- anatase TiO2 supercell of 24 formula units with 2 Ti replaced by In and 1 O vacancy, stress-free orthorhombic cell (Pmm2), most stable ordering examined: DFT-PBEsol (remark: not checked against measurements) lowest zone-center optical phonon (71-atom cell, no LO-TO splitting) 53 cm-1, highest zone-center optical phonon (71-atom cell, no LO-TO splitting) 922 cm-1
- parallel bilayer of SnS2 on H-MoTe2 in AbA AbC stacking, stacking listed bottom to top, anions in uppercase, layers strained to a common in-plane lattice constant: r2SCAN+rVV10 (remark: not checked against measurements; rough, as the gap is nearly or fully closed) energy relative to AbA BcA stacking 84.26 meV per unit cell, interlayer spacing between the facing atomic planes 3.964 Å, electrostatic potential step (vacuum above minus below) -20.6 mV
- cubic NiAl (space group Pm-3m, No. 221), F(i) migration, at the top of the highest barrier on the 3D diffusion pathway, 3 Al and 2 Ni neighboring F: DFT-r2SCAN vibrational energy ħω of F in the fixed host (lower of two modes across the path) 48 meV, vibrational energy ħω of F in the fixed host (higher of two modes across the path) 55 meV
- alpha-quartz SiO2, oxygen monovacancy, M_tot = 0 μ_B at q = +2, M_tot = 1 μ_B at q = +1: DFT-r2SCAN (remark: one charge is never the lowest (negative U); one vibration describes it poorly; such values missed their lab check) Huang Rhys factor (charge +2, from the geometry of charge +1) 62, effective phonon energy (charge +2, along the +2/+1 configuration coordinate) 31 meV, Huang Rhys factor (charge +1, from the geometry of charge +2) 56, effective phonon energy (charge +1, along the +2/+1 configuration coordinate) 45 meV
- helium–silicon neutral-atom pair in isolation, interaction energy as a fraction of the bare internuclear repulsion, lowest state identified: scalar-relativistic r2SCAN (remark: not checked against measurements) screening function (1.2 Å apart) 0.0105, screening function (1.3 Å apart) 0.00754, screening function (1.4 Å apart) 0.00557, screening function (1.5 Å apart) 0.00421, screening function (1.6 Å apart) 0.00324, screening function (1.8 Å apart) 0.00198
- low-density a-InGaZnO4 (ρ = 4.75 g/cm³), Ga atom (bonded to 4 O; 3.32 Å from the defect) at interstitial H (charge -1; as H on metal; nearest metals Ga at 1.6 Å, Ga at 3.3 Å, Zn at 3.5 Å, Zn at 3.5 Å and Ga at 3.6 Å): DFT-r2SCAN (remark: not checked against measurements; a learned potential made the glass; usually not the lowest form at this charge; includes a lasting rearrangement of the glass; without the cell's charged background, about 0.2 eV higher per unit of positive charge; with the core hole its sign may differ) initial-state Ga 1s binding-energy shift (relative to its element's mean in the defect-free film) 0.04 eV, initial-state Ga 1s binding-energy shift (relative to the same atom without the defect) -0.03 eV
- amorphous InGaZnO_x (In/Ga/Zn molar ratio 4/2/3), Zn atom (neighbours O at 1.94, 1.94 and 2.01 Å; H at 1.70 Å; nearest metal In at 2.97 Å; 1.7 Å from the defect) at interstitial H (charge -1; as H on metal; nearest metals Zn at 1.7 Å, Zn at 1.8 Å, In at 2.4 Å, In at 3.2 Å and Ga at 3.2 Å): LAK on r2SCAN geometries (remark: such values missed their lab check; a learned potential made the glass; usually not the lowest form at this charge; includes a lasting rearrangement of the glass) quadrupole coupling C_Q of ⁶⁷Zn 22.4 MHz, field-gradient asymmetry η 0.47
- gallium zinc oxide (amorphous, 5 Ga per 1 Zn), Ga atom (neighbours O at 1.88, 1.89, 1.92, 2.02 and 2.30 Å; H at 1.90 Å; nearest metal Zn at 2.84 Å; 1.9 Å from the defect) at an O vacancy holding one H (charge 0; as H on metal; the missing O was bonded to 3 Ga; nearest metals Ga at 1.8 Å, Ga at 2.0 Å, Ga at 2.1 Å, Ga at 3.2 Å and Ga at 3.4 Å): HSE06 on r2SCAN geometries (remark: a learned potential made the glass; it may ionize in a larger cell; this form is never the stable one in HSE06) net s spin on the atom (in its PAW sphere) 0.006 electrons, net p spin on the atom (in its PAW sphere) 0.007 electrons, net d spin on the atom (in its PAW sphere) 0.002 electrons
- β-Si3N4(0001) carrying NH2 at 6.0 per nm² and NH at 6.0 per nm², with 4.0 NH2 per nm² converted to Cl, periodic surface cell, 1.50 nm² in area: r2SCAN+rVV10 shift of the vacuum level from the unmodified surface (against the potential deep in the slab) 1.58 eV
- gaseous Zn(EtCp)2, name: bis(ethylcyclopentadienyl)zinc: ωB97X-D3(BJ) zero-point energy 7.652 eV
- one Pd atom on free-standing monolayer h-BN with a Stone-Wales defect, where it lands from above, in a periodic sheet of 72 atoms: HSE06+rVV10 on r2SCAN+rVV10 geometries (remark: the atom heals the defect) highest filled level relative to the vacuum (on the atom's side) -5.41 eV, lowest empty level relative to the vacuum (on the atom's side) -2.30 eV
- dissociation of adsorbed AlF2 into adsorbed AlF and F on the Al/Co-terminated CoAl(110) surface: r2SCAN+rVV10//rev-vdW-DF2 (remark: this method puts whole depositions too far uphill; the slab's lower magnetic state isn't used) reaction energy (each species adsorbed separately) 0.42 eV
- H3PO4-induced splitting of the Si–N bond in a water-solvated silicon nitride cluster (Si(NH2)2F-NHSiH3), 1 M etchant, 2 more waters treated explicitly, associative channel: ωB97M-V/SMD//B3LYP-D4 (remark: this method missed its lab check) Gibbs energy of the reactant complex relative to the separated reactants (25 °C) 4.3 kJ/mol, Gibbs energy of the first transition state relative to the separated reactants (Si-O forms, 25 °C) 5.9 kJ/mol, Gibbs energy of the first intermediate relative to the separated reactants (adduct, 25 °C) -42.3 kJ/mol, Gibbs energy of the second transition state relative to the separated reactants (2 H transfers, 25 °C) -27.5 kJ/mol, Gibbs energy of the second intermediate relative to the separated reactants (adduct, 25 °C) -61.2 kJ/mol, Gibbs energy of the third transition state relative to the separated reactants (Si-O forms, 25 °C) -42.8 kJ/mol
- CF2C(O)CC(CF3)O on Ir(211): optB88-vdW//rev-vdW-DF2 (remark: the same calculation in rev-vdW-DF2 missed its lab check) formation energy (against H2O(g), CH4(g), HF(g) and H2(g)) 7.94 eV
- (2×1)-reconstructed Ge(100) surface with each dimer atom capped by a single H, band of the C-H stretch of CH3 bonded to N (the higher in wavenumber of 2 such; 2 modes per cell) at the reacting site after the step Ge-H* + SiMe3(NMe2) → Ge-NMe2* + SiHMe3, computational cell 1.3 nm² in area: DFT-PBEsol (remark: the product may have lower forms) harmonic wavenumber (intensity-weighted mean) 2936 cm-1
- hydrogen–cadmium neutral-atom pair in isolation, vs. E_cm, classical scattering on the repulsive part of V(r), lowest state found: scalar-relativistic CCSD(T) (remark: not checked against measurements) momentum-transfer cross section (at 100 eV) 1.07 Å², momentum-transfer cross section (at 300 eV) 0.523 Å², momentum-transfer cross section (at 1000 eV) 0.192 Å², momentum-transfer cross section (at 3000 eV) 0.0614 Å²